Ru(0001), with a quarter layer of O in hcp hollows (2×2), S atom (bonded to H and C, and to Ru of the surface; donating an H bond to O) of intact adsorbed HexSH, coverage 0.99 per nm²
functional: r²SCAN ΔSCF on r²SCAN+rVV10 geometries
remark: its lab check passed, but had no case like this
core-level S 2p3/2 binding energy (from the Fermi level, calibrated to one measured line): 163.34 eV

a-SiO2 with an OH site density of 4.1 sites/nm², (diethylamino)trimethylsilane adsorbed, 1.45 nm² surface unit cell, gas-phase pressure of 10 Pa
functional: transition-state theory on ωB97M-V//r²SCAN+rVV10
remark: not checked against measurements; one patch of a glass that a learned potential made; the slab has a lower form
log10 of the equilibrium fractional coverage by the intact molecule, ignoring reactions (250 °C): -5.6

reactant complex of the gas-phase insertion Pt(CH3)2(cod) + SiCl2 → Pt(SiCl2CH3)(CH3)(cod), singlet; cod: 1,5-cyclooctadiene
functional: PW6B95-D3(BJ)//ωB97X-D3(BJ)
remark: not checked against measurements
enthalpy at 298 K relative to the separated reactants: -68.8 kJ/mol

clean Si(100)-p(2×2) with buckled dimers, C atom (in CHO2; bonded to H and 2 O) of reacted HCOOH (split into CHO2 (on Si) and H (on Si)), coverage = 0.85/nm2
functional: r²SCAN ΔSCF on r²SCAN+rVV10 geometries
remark: not checked against measurements; other products may be lower
initial-state part of the C 1s shift (relative to C bonded to H and 2 O in gaseous HCOOH): 0.36 eV